Calculated properties

RPBE ΔSCF on r2SCAN+rVV10 geometries run on bare Cu(100) surface, Si atom (in H8NSi3; bonded to 3 H and N, and to Cu of the surface) of reacted trisilylamine (split into H8NSi3 (on Cu) and H (on Cu)), surface concentration Γ = 0.99 nm⁻² (remark: not checked against measurements; other products may be lower) finished: core-level Si 2p3/2 binding-energy shift (relative to Si bonded to 3 H and N in gaseous SiH3(NSi2H6), after adding the adsorbate-free surface's work function) = -1.67 eV
ωB97X-D3(BJ) run on the gas-phase protolysis Pt(CH3)3Cp + HCOOH → Pt(HCOO)(CH3)2Cp + CH4 finished: reaction entropy at 298 K and 1 bar = -46.0 J/(mol K)
r²SCAN run on amorphous In-Ga-Zn oxide (In:Ga:Zn = 3:2:1), In atom (neighbours O at 2.14, 2.15, 2.17, 2.21 and 2.21 Å; H at 1.87 Å; nearest metal Ga at 3.08 Å; 1.87 Å from the defect) at an O vacancy holding one H (charge +1; as H on metal; the missing O was bonded to 2 In and 1 Ga; nearest metals In at 1.9 Å, In at 2.1 Å, Ga at 2.7 Å, Ga at 3.1 Å and Ga at 3.4 Å) (remark: such values missed their lab check, which had only other elements; a learned potential made the glass; the sign means little, as η is near 1) finished: quadrupole coupling C_Q of ¹¹⁵In = 121 MHz, field-gradient asymmetry η = 0.91
RPBE run on diffusion of the interstitial C along the Σ11 (113)[1-10] symmetric tilt grain boundary in L12 Al3Sc (remark: not checked against measurements) finished: migration barrier (along [1-10]) = 0.95 eV, migration barrier (along [33-2]) = 1.60 eV, migration barrier in the easiest direction minus the bulk's = -0.80 eV, migration barrier in the easiest direction minus the bulk's, plus the segregation energy = -1.17 eV
r2SCAN molecular dynamics run on pristine W(100), one impact of a neutral 25 eV He atom, incidence ⊥ surface, top-layer W 0.55 Å off the incident axis, another W 1.49 Å off it at depth 1.5 Å, slab T = 0 K, depth from the top host atom (+ below, − above) (remark: one trajectory, not a mean) finished: kinetic energy of the projectile (at 13.1 fs) = 22.04 eV, kinetic energy of the projectile (at 17.1 fs) = 23.15 eV, kinetic energy of the projectile (at 22.9 fs) = 23.40 eV, kinetic energy of the projectile (at 28.7 fs) = 23.77 eV, kinetic energy of the projectile (at 32.5 fs) = 23.80 eV
RPBE on r2SCAN geometries run on fluorinated m-HfO2(001) (7.6 bridging F nm⁻²), recoil ejection of O from the surface, PKA: O, 2 O-Hf bonds to the surface, depth 0.21 Å below the highest atom, polar angle 50° from the outward normal, random unblocked azimuth, 1.06 nm² cell, 0 K (remark: not checked against measurements) finished: frozen-atom removal energy (to take neutral O far away with every atom frozen) = 9.17 eV
PBEsol on r2SCAN geometries run on HCl-modified Ge(100) (6.3 HCl nm⁻² added to the bare p(2×2) buckled-dimer surface), recoil ejection of Cl from the surface, Cl recoil perpendicular to and away from the surface, outermost site, 1 Cl–Ge surface bond, cell area 1.28 nm², 0 K (remark: the same calculation in r2SCAN missed its lab check on differences between elements' cohesive energies) finished: frozen-atom removal energy (to take neutral Cl far away with every atom frozen) = 4.04 eV
r2SCAN+rVV10 run on an α-In2Se3-type monolayer of Al2Se2Te (Se-Al-Te-Al-Se from the bottom), uniform polarization reversal at fixed lattice, at the transition state (remark: not checked against measurements) finished: longest Al-Te distance (Al with 6 neighbors) = 3.18 Å
HSE06+rVV10 on r2SCAN+rVV10 geometries run on Pb adatom on free-standing 1L 1H-WS2 with one top-face S atom exchanged for O (remark: not checked against measurements; assumes that the spin changes freely) finished: barrier to pass through the sheet from where it lands (from above) = 7.39 eV, barrier to pass through the sheet from where it lands (from below) = 7.30 eV
rev-vdW-DF2 run on CO on Si-precovered (13.7 nm⁻²), Si-terminated NbSi2(10-12), 1.53 nm² surface supercell (remark: the surface itself rearranges; the layer has a lower arrangement that the search missed) finished: shortest bond from adsorbate C to surface Si = 1.89 Å, shortest bond from adsorbate O to surface Si = 1.70 Å, C-O bond length within the adsorbate = 1.42 Å
TASK run on In on Si's site near the interface of Si3N4 on Si(001), 3.9 Å into the Si from interface 1 (remark: one site in one model; one charge is only metastable; the same calculation in HSE06 missed its lab check) finished: transition level above valence band of Si (+1/0) = -0.16 eV, transition level above valence band of Si (+1/-1) = -0.06 eV
RPBE//rev-vdW-DF2 run on reaction Ir(CH2CHCHCH2)(Cp)* + O* → Ir(CH2CHCHCH)(Cp)* + OH* on Ir(100) (remark: this method puts whole depositions too far uphill) finished: reaction energy (each species adsorbed separately) = -3.22 eV
HSE06-D3(BJ)//r2SCAN+rVV10 run on fluorinated monoclinic ZrO2(-111), with 18.0 F per nm², reaction Zr(OCH3)* + 3 F* → Zr vacancy + ZrF3(OCH3)(g) at a top Zr atom (originally bonded to 6 F; already out on the surface, 6.4 Å from its lattice site), in a rebuilt form of the surface, 1.33 nm² cell (remark: not checked against measurements; includes a rearrangement of the surface; the surface has many rebuilt forms, and lower ones may exist; the surface is metastable, as it has a lower form) finished: desorption energy of the etch product = 2.49 eV
rev-vdW-DF2 run on reaction Mo(CH2CHCH2)Cp(CO)2(g) + 7 N2H4(g) → Mo(s) + CH3CHCH2(g) + 5 HCN(g) + 2 CO(g) + 9 NH3(g) (remark: this method missed its lab check, putting depositions too far uphill) finished: electronic reaction energy = -1.38 eV, reaction free energy with each gas at 1 bar (200 °C) = -9.04 eV, reaction free energy with each gas at 1 bar (300 °C) = -10.45 eV, reaction free energy with each gas at 1 bar (400 °C) = -11.86 eV
LAK on r2SCAN geometries run on amorphous In-Ga-Zn oxide (In:Ga:Zn = 1:2:1), H atom (neighbours Ga at 1.65 Å (which has 3 O), Zn at 1.76 Å (3 O); nearest O at 2.59 and 2.68 Å) at an O vacancy holding one H (charge 0; as H on metal; the missing O was bonded to 2 Ga and 1 Zn; nearest metals Zn at 1.7 Å, Ga at 1.9 Å, Ga at 1.9 Å, Ga at 3.1 Å and Zn at 3.3 Å) (remark: not checked against measurements; a learned potential made the glass; it may ionize in a larger cell; this form is never the stable one in HSE06) finished: isotropic ¹H hyperfine coupling = 126 MHz, principal ¹H hyperfine value (smallest in size) = 117 MHz, principal ¹H hyperfine value (middle in size) = 119 MHz, principal ¹H hyperfine value (largest in size) = 143 MHz
optB86b-vdW on r2SCAN geometries run on dinickel silicide (Pnma), vacancy-mediated migration of iridium, substitutional on the Ni site, paired with a Ni vacancy, b < a < c setting (remark: not checked against measurements) finished: solute-vacancy binding energy (positive if they attract) = 0.13 eV
PBEsol ΔSCF on r2SCAN+rVV10 geometries run on hydroxylated α-cristobalite SiO2(101) (single silanols, 4.9 OH/nm²), O atom (in C9H17N2O3Ti; bonded to 2 O) of the adsorbed product of the step O-Ti(C5H5)(NMe2)2* + O3 → O-Ti(NMe2)2(C5H5O3)* (earlier: TiCp(NMe2)3 binds at O-H and loses NMe2 as HNMe2), surface concentration Γ = 0.61 nm⁻² (remark: not checked against measurements; the product may have lower forms; less sure, as electrons probably drifted into a level that the hole pulls down) finished: core-level O 1s binding-energy shift (relative to O bonded to 2 O in gaseous O3) = -6.96 eV
optB88-vdW on rev-vdW-DF2 geometries run on clean nickel (111) surface, ordered monolayer of the phosphonic acid C6H7O3P (R-PO(OH)2 → RPO3* + H2, R = phenyl), molecules packed at 3.85 per nm², 2 to a cell (remark: this kind of calculation missed its lab check; such changes were mostly too negative; noisy by about 0.05 eV) finished: change in work function on coating = -1.24 eV
r²SCAN run on 4H-silicon carbide, boron replacing silicon paired with magnesium replacing silicon, Si(k) and Si(k) sites, total magnetization 3 μ_B (q = 0) and 2 μ_B (q = -1), metastable structure at q = -1 (remark: the spin is unsure; such values missed their lab check) finished: relaxation energy (charge 0, from the geometry of charge -1) = 0.20 eV, Huang Rhys factor (charge 0, from the geometry of charge -1) = 2.9, effective phonon energy (charge 0, along the 0/-1 configuration coordinate) = 53 meV, relaxation energy (charge -1, from the geometry of charge 0) = 0.21 eV, Huang Rhys factor (charge -1, from the geometry of charge 0) = 2.7, effective phonon energy (charge -1, along the 0/-1 configuration coordinate) = 60 meV
r2SCAN+rVV10 run on GaSb(110) clean surface, reaction SiH4(g) → SiH3* + H* (dissociative adsorption; SiH3 goes to the Ga atom and H to the Sb atom) at two bonded surface atoms (bare Ga and bare Sb), surface cell area 1.58 nm² finished: length of the new Si-Ga bond in the product = 2.41 Å, length of the new H-Sb bond in the product = 1.78 Å
BEEF-vdW on rev-vdW-DF2 geometries run on pristine GaN(10-10), ordered monolayer of the carboxylic acid C12H24O3 (R-COOH → RCOO* + H*, R = 11-hydroxyundecyl, H* on a surface anion), molecules packed at 4.06 per nm², 2 to a cell (remark: not checked against measurements) finished: reaction energy per molecule (from the uncoated surface and the gas, negative if favourable) = -3.56 eV
r2SCAN+rVV10 run on iron cluster containing 4 atoms, supported on platinum(111), lowest-energy structure found, unreacted with the surface (remark: this method missed its lab check; includes a change of the slab's own moment; the program warned about an electronic state) finished: binding energy per atom against isolated adatoms (positive if bound) = -0.04 eV, energy to detach one atom as an isolated adatom = -0.08 eV, energy per atom relative to the bulk metal = 0.25 eV, binding energy per atom against free atoms (positive if bound) = 4.64 eV, energy to split into adsorbed clusters of 2 and 2 atoms = 0.09 eV
PBEsol on r2SCAN+rVV10 geometries run on perovskite SrTiO3/CaTiO3 (001) superlattice, 3/1 period, free-standing, orthorhombic Pmc2_1, apc ≤ bpc (remark: not checked against measurements) finished: mean Born effective charge of Sr along a = 2.54 e, mean Born effective charge of Sr along b = 2.54 e, mean Born effective charge of Sr along c = 2.52 e, mean Born effective charge of Ca along a = 2.51 e, mean Born effective charge of Ca along b = 2.51 e, mean Born effective charge of Ca along c = 2.48 e
r2SCAN ΔSCF on r2SCAN+rVV10 geometries run on NH2/NH-terminated β-Si3N4(0001) with 6.0 NH2 nm⁻² and 6.0 NH nm⁻², C atom (in a molecule with no bond to the surface; bonded to H and 2 C; one of 5 alike) of intact adsorbed SiPh(OMe)3, surface concentration Γ = 0.67 nm⁻² (remark: not checked against measurements; less sure, as electrons probably drifted into a level that the hole pulls down) finished: core-level C 1s binding-energy shift (relative to C bonded to H and 2 C in gaseous SiPh(OMe)3, a mean over 5 such atoms) = -0.74 eV, final-state (screening) part of the C 1s shift (relative to C bonded to H and 2 C in gaseous SiPh(OMe)3, a mean over 5 such atoms) = -0.76 eV
ωB97M-V//ωB97X-D3(BJ) run on gas-phase dissociation Hf(SiCl3)(NMe2)3⁺ (rearranged) → Hf(NMe2)3⁺ + SiCl3 (remark: not checked against measurements) finished: dissociation energy at 0 K = 1.49 eV
HSE06 run on quartz-type germanium oxide, nitrogen replacing oxygen paired with nitrogen replacing oxygen, charge -1, spin 1/2, about C1 symmetry, nucleus: O with 2 Ge at 1.72 to 1.79 Å, 5.78 Å from the atom with the most spin (remark: this charge is never the stable one) finished: principal ¹⁷O hyperfine value (smallest in size) = -5.75 MHz, principal ¹⁷O hyperfine value (middle in size) = -5.81 MHz, principal ¹⁷O hyperfine value (largest in size) = -8.39 MHz, core-polarization part of the isotropic ¹⁷O hyperfine coupling = 0.53 MHz
DD-r2SCAN run on rutile stannic oxide (P4_2/mnm), copper replacing tin, spin-polarized, total moment 4 μB at charge state +1 and 3 μB at charge state 0, not the lowest-energy structure but a metastable one at charge state 0 (remark: the spin is unsure; such barriers missed their lab check, and real ones can be far lower) finished: Marcus capture barrier (electron capture at charge +1) = 0.69 eV, classical capture barrier from the configuration-coordinate curves (hole capture at charge 0) = 0.00 eV, Marcus capture barrier (hole capture at charge 0) = 0.00 eV
rev-vdW-DF2 run on Sc-terminated ScSi(010) with S at the transition state for inward diffusion, axes c < a < b, 1.7 S atoms/nm², between its most stable site on the surface and that up to 2.15 Å deep (remark: run without spin, though it may be magnetic; a whole plane shifted sideways, so it may depend on the slab's size; the saddle leads to a state with a displaced host atom) finished: vibrational frequency of S in the fixed host (lower of two modes across the path) = 332 cm⁻¹, vibrational frequency of S in the fixed host (higher of two modes across the path) = 339 cm⁻¹
B3LYP-D4/C-PCM run on first TS in the Si-O bond-breaking reaction of H2F3⁻(aq) with the SiO2 model cluster Si(OH)F2-OSi(OH)3, 3 further explicit waters, etchant at 1 mol/L, associative path; at this point: Si-F forms finished: Si-O distance (bond to the leaving group) = 1.609 Å, magnitude of the imaginary frequency = 193 cm-1, Si-F distance (forming bond) = 2.277 Å, angle between the forming bond and the bond to the leaving group = 84 degrees
ωB97X-D3(BJ) run on TS of the protolysis SiCl3F(g) + HCl(g) → SiCl4(g) + HF(g), S = 0 pathway finished: H-F distance (forming bond) = 1.25 Å, H-F Mayer bond order (forming bond) = 0.32
r²SCAN run on a-In–Ga–Zn–O with cation ratio In:Ga:Zn = 3:1:1, H atom (neighbours Zn at 1.74 Å (which has 3 O), In at 1.93 Å (5 O); nearest O at 2.46 and 2.49 Å) at an O vacancy holding one H (charge 0; as H on metal; the missing O was bonded to 2 In and 1 Zn; nearest metals In at 1.9 Å, Zn at 2.0 Å, In at 2.5 Å, Ga at 3.3 Å and In at 3.5 Å) (remark: not checked against measurements; a learned potential made the glass; it may ionize in a larger cell; this form is never the stable one in HSE06) finished: isotropic ¹H hyperfine coupling = 81.2 MHz, principal ¹H hyperfine value (smallest in size) = 78.2 MHz, principal ¹H hyperfine value (middle in size) = 78.6 MHz, principal ¹H hyperfine value (largest in size) = 86.6 MHz
DD-r2SCAN run on hafnium orthosilicate (I4_1/amd), nitrogen replacing oxygen paired with phosphorus replacing silicon, minimum-energy configuration at every charge state (remark: not checked against measurements) finished: transition level above valence band (0/-2) = 7.17 eV, pressure coefficient of the transition level's height above the valence band (0/-2) = 27 meV/GPa, pressure coefficient of the transition level's depth below the conduction band (0/-2) = -3 meV/GPa